Computed values

Within r²SCAN, rhombohedral Hf2Zr5B4N4 [#160] (nonmagnetic calculation) is found to have a theoretical E_gap of 0.00 eV. Within r²SCAN, a He interstitial defect (He(i)) in trigonal MgHf3N (magnesium hafnium nitride) [#164] is found to have a binding energy of a single interstitial He atom of -2.11 eV, a partial atomic volume of a single added He atom of 6.2 Å^3 and a He-induced change in net cell magnetic moment (one atom added) of 0.00 Bohr magnetons. Be3Al2Si3As8 [P-4] (no spin) was studied in HSE, where its atomic volume equals 19.9 Å³ per atom. monoclinic Cu4URuV6O24 [#14] was studied in r2SCAN+U+rVV10, where its atomic volume equals 10.8 Å³ per atom.